Simulation summary

According to LDA + Kubo-Greenwood on PBEsol geometries, a-W72B18N10 (melt-quenched, atoms at rest) (remark: the same calculation in r2SCAN missed its lab check on glasses; a learned potential made the glass) has a residual resistivity of 155 μΩ cm.
At the r2SCAN meta-GGA level, a Zn atom (bonded to 4 O at 1.96 to 2.02 Å) in a-InGaZnO (In:Ga:Zn = 2:1:3) (defect-free, quenched sample 3) (remark: such values missed their lab check; a learned potential made the glass) shows a quadrupole coupling C_Q of ⁶⁷Zn of 21.4 MHz and a field-gradient asymmetry η of 0.19.
At the DFT (PBEsol) level, t-phase HfO2 (P42/nmc) with 6.25% Nd (cation-site basis) and 1.56% compensating O vacancies (O-site basis) (clamped to the polar phase's (001) plane at 0% biaxial strain, in its own lowest orientation, one quasi-random Hf30Nd2O63 cell) (remark: the same calculation in r2SCAN+rVV10 missed its lab check; the tetragonal cell is distorted, and is tetragonal only on average) shows a mean static permittivity (at fixed strain) of 30.6, a static permittivity normal to the film (at fixed strain, with its fourfold axis in the film's plane) of 29.9, a lowest principal static permittivity (at fixed strain) of 26.0, a middle principal static permittivity (at fixed strain) of 29.6 and a highest principal static permittivity (at fixed strain) of 36.3.
At the ωB97X-D3(BJ) level, gaseous BCl2(hmds) (name: (bis(trimethylsilyl)amino)dichloroborane) shows a Hirshfeld charge on the B atom of 0.18 e, a Hirshfeld charge on each Cl atom of -0.07 e and a Hirshfeld charge on the bis(trimethylsilyl)amido ligand of -0.04 e.
At the ωB97M-V/C-PCM//B3LYP-D4 level, aqueous-phase Si–N bond cleavage by H2O in the silicon nitride model cluster SiF3-N(SiH3)2 (no further explicit waters, etchant at 1 mol/L, an alternative to the lowest path found, associative path) (remark: this method missed its lab check; ωB97M-V's Si-N barriers are far below those from measured etch rates) shows a Gibbs energy barrier at 25 °C (largest rise from the reactants or any minimum reached first) of 114.0 kJ/mol.
According to one-shot HSE06 on r2SCAN+rVV10 orbitals and geometries, an unsupported 6-cation-layer Hf0.5Zr0.5O2 (111) slab cleaved from the monoclinic P21/c phase (Hf and Zr in alternate planes, bare, doped with 1 La for Hf and 1 interstitial H per 49 Å² cell, dopants in the outermost cation layer) (remark: not checked against measurements) has a solution energy (taking up hexagonal La2O3 and H2O and giving off monoclinic HfO2) of -1.848 eV per La.
According to HSE06 ΔSCF on r2SCAN+rVV10 geometries, a C atom (bonded to 3 H and In; C-In 2.24 Å; one of 2 alike) of intact adsorbed InMe3 on clean GaN(10-10) (coverage 1.01 per nm²) (remark: its lab check passed, but had no case like this; at best metastable, as a reacted form is lower) has a core-level C 1s binding energy (from the vacuum level of the adsorbate-free surface, calibrated to one measured line) of 288.17 eV.
At the PBEsol on HSE06 geometries level, a Mg–S defect pair (MgHf–SO) in baddeleyite-type hafnium oxide (charge +1, spin 1/2, on the O site with 3 Hf at a mean 2.08 Å, about C1 symmetry, nucleus: O with 1 S at 1.61 Å, 2 Hf at 2.15 to 2.31 Å and 1 Mg at 2.47 Å, 1.61 Å from the atom with the most spin) (remark: this charge is never the stable one) shows an isotropic ¹⁷O hyperfine coupling a of -7.13 MHz, an axial ¹⁷O hyperfine coupling b (A∥ = a + 2b) of -18.7 MHz, a quadrupole coupling eQVzz/h of ¹⁷O of -8.11 MHz and a net spin on the atom (in its Voronoi cell) of 0.111 electrons.
According to HSE06 hybrid DFT, Ga on Al's site next to a vacancy of O in theta-Al2O3 (space group C2/m) (charge +1, spin 1/2, on the Al site with 4 O at a mean 1.77 Å and the O site with 3 Al at a mean 1.83 Å, about Cs symmetry, nucleus: Al with 5 O at 1.83 to 1.96 Å, 3.36 Å from the atom with the most spin, mean of 2 alike) (remark: this charge is never the stable one; the isotropic part lacks core polarization) has a principal ²⁷Al hyperfine value (smallest in size) of 12.5 MHz, a principal ²⁷Al hyperfine value (middle in size) of 12.5 MHz and a principal ²⁷Al hyperfine value (largest in size) of 23.2 MHz.
At the rev-vdW-DF2 level, an ordered monolayer of the carboxylic acid C7HF5O2 (R-COOH → RCOO* + ½ H2, R = pentafluorophenyl) on clean gold (111) surface (3.43 molecules per nm², 2 per cell) (remark: without the herringbone reconstruction) shows a mean number of bonds to the surface of 2 per molecule and a mean bond length from the molecule's O to the surface's Au of 2.23 Å.
At the level of a mean-field microkinetic model on r2SCAN+rVV10//rev-vdW-DF2 (worse than guessing on published processes), thermal ALD of CoSi2 on Si-terminated CoSi2(111) from Co(EtCp)2, then Si2H6 (doses: 10 Pa for 2 s then 100 Pa for 10 s, with 5 s purges) (remark: this model missed its lab check; growth from the precursor alone may be false; the model has no sink for the precursor's carbon, so any that stays limits growth; no growth of CoSi2; that may be false, as this functional puts deposition too far uphill) shows a net Co growth per cycle (100 °C) of 0.00 atoms/nm² and a net Si growth per cycle (100 °C) of 0.00 atoms/nm².
At the optB88-vdW//rev-vdW-DF2 level, the surface reaction SiH2I2(ads) → SiH2I(ads) + I(ads) on Co/Si-terminated CoSi(100) initially covered with CO at 3.4 per nm² (1.17 nm² cell) (remark: not checked against measurements; an adsorbed state may be short-lived) shows a reaction energy (each species adsorbed separately) of -0.63 eV.